## TiMoAs2 (space group Pmc21)
DFT-r2SCAN results
width of the photon-energy range with indefinite permittivity: 0.00 eV
chroma: 5
L*: 75.5
red–green coordinate a*: -2
color coordinate b*: 5
plasma energy (minimum over polarisation directions): 1.58 eV

## PrMo$_{2}$Si$_{2}$C (space group P4/mmm)
r²SCAN+rVV10 results
width of the photon-energy range with indefinite permittivity: 0.00 eV
chroma: 6
L*: 76
red–green coordinate a*: 3
color coordinate b*: 5
plasma energy (minimum over polarisation directions): 3.72 eV

## Sc$_{11}$Mg$_{9}$Rh$_{4}$ (space group Cmmm)
DFT-r2SCAN results
width of the photon-energy range with indefinite permittivity: 0.00 eV
chroma: 2
L*: 78.1
red–green coordinate a*: 1
color coordinate b*: 2
plasma energy (minimum over polarisation directions): 2.11 eV

## HoMnAl (space group Imma)
DFT-r2SCAN results
width of the photon-energy range with indefinite permittivity: 0.00 eV
chroma: 6
L*: 77.5
red–green coordinate a*: 3
color coordinate b*: 5
plasma energy (minimum over polarisation directions): 3.53 eV

## Rh2In5 (space group C2/m)
DFT-r2SCAN results
width of the photon-energy range with indefinite permittivity: 0.00 eV
chroma: 2
L*: 78
red–green coordinate a*: 2
color coordinate b*: 2
plasma energy (minimum over polarisation directions): 3.37 eV

## ZrMoN (space group P4/nmm)
DFT-r2SCAN results
width of the photon-energy range with indefinite permittivity: 0.00 eV
chroma: 7
L*: 71
red–green coordinate a*: 2
color coordinate b*: -7
plasma energy (minimum over polarisation directions): 4.71 eV

## TiCrC$_{2}$ (space group R-3m)
DFT-r2SCAN results
width of the photon-energy range with indefinite permittivity: 0.00 eV
chroma: 3
L*: 76
red–green coordinate a*: -2
color coordinate b*: -1.4
plasma energy (minimum over polarisation directions): 4.27 eV

## BaPdGe$_{2}$ (space group Cmcm)
DFT-r2SCAN results
width of the photon-energy range with indefinite permittivity: 0.00 eV
chroma: 7
L*: 72
red–green coordinate a*: 3
color coordinate b*: 7
plasma energy (minimum over polarisation directions): 2.44 eV